Simulation summary

| Formula | Symmetry | Method | Result |
|---|---|---|---|
| Cu2 Ga1 Y5 | I4/mcm, no. 140 | r2SCAN | plasma frequency ω_p 2.33 eV; Fermi velocity v_F (rms) 2.05 ×10⁵ m/s; figure of merit ρ_0λ 20.0 ×10⁻¹⁶ Ω m²; lowest plasma frequency ω_p 2.24 eV; maximum Drude plasma frequency 2.38 eV; figure of merit ρλ along the optimal transport axis 19.1 ×10⁻¹⁶ Ω m² |
| In6 Sr1 Y5 | Immm, no. 71 | r2SCAN | plasma frequency ω_p 3.32 eV; Fermi velocity v_F (rms) 4.90 ×10⁵ m/s; figure of merit ρ_0λ 24.0 ×10⁻¹⁶ Ω m²; lowest plasma frequency ω_p 3.29 eV; maximum Drude plasma frequency 3.35 eV; figure of merit ρλ along the optimal transport axis 23.2 ×10⁻¹⁶ Ω m² |
| Fe1 Ru3 | Pmmn, no. 59 | r2SCAN | plasma frequency ω_p 4.06 eV; Fermi velocity v_F (rms) 3.24 ×10⁵ m/s; figure of merit ρ_0λ 10.4 ×10⁻¹⁶ Ω m²; lowest plasma frequency ω_p 3.26 eV; maximum Drude plasma frequency 4.63 eV; figure of merit ρλ along the optimal transport axis 7.85 ×10⁻¹⁶ Ω m² |
| ScZrZnGa | F-43m | r2SCAN | plasma frequency ω_p 2.49 eV; Fermi velocity v_F (rms) 3.49 ×10⁵ m/s; figure of merit ρ_0λ 31.7 ×10⁻¹⁶ Ω m² |
| Ti3Ni2Pd2As4 | Pm | r2SCAN | plasma frequency ω_p 0.88 eV; Fermi velocity v_F (rms) 1.64 ×10⁵ m/s; figure of merit ρ_0λ 111 ×10⁻¹⁶ Ω m²; lowest plasma frequency ω_p 0.68 eV; maximum Drude plasma frequency 1.02 eV; figure of merit ρλ along the optimal transport axis 81.0 ×10⁻¹⁶ Ω m² |
| Au3InSn3 | R-3 | r2SCAN | plasma frequency ω_p 4.80 eV; Fermi velocity v_F (rms) 7.53 ×10⁵ m/s; figure of merit ρ_0λ 17.3 ×10⁻¹⁶ Ω m²; lowest plasma frequency ω_p 4.78 eV; maximum Drude plasma frequency 4.84 eV; figure of merit ρλ along the optimal transport axis 17.1 ×10⁻¹⁶ Ω m² |
| Fe1 In1 Zr2 | P4/mmm, no. 123 | r2SCAN | plasma frequency ω_p 3.30 eV; Fermi velocity v_F (rms) 4.38 ×10⁵ m/s; figure of merit ρ_0λ 21.1 ×10⁻¹⁶ Ω m²; lowest plasma frequency ω_p 3.22 eV; maximum Drude plasma frequency 3.44 eV; figure of merit ρλ along the optimal transport axis 19.4 ×10⁻¹⁶ Ω m² |
| Cu3 Pt4 Rh1 | I4/mmm, no. 139 | r2SCAN | plasma frequency ω_p 4.52 eV; Fermi velocity v_F (rms) 4.40 ×10⁵ m/s; figure of merit ρ_0λ 12.7 ×10⁻¹⁶ Ω m²; lowest plasma frequency ω_p 3.46 eV; maximum Drude plasma frequency 4.97 eV; figure of merit ρλ along the optimal transport axis 11.1 ×10⁻¹⁶ Ω m² |